a single S adatom on Co(0001)
functional: RPBE
distance to the closest Co atom at the transition state for the easiest surface hop: 2.16 Å
perpendicular height at the transition state for the most favourable hop, referenced to the clean surface's highest atom: 1.68 Å
Bader charge at the transition state of the lowest-barrier hop: -0.62 e
Hirshfeld spin moment (absolute value) of the diffusing adatom at the top of the lowest hopping barrier: 0.12 Bohr magnetons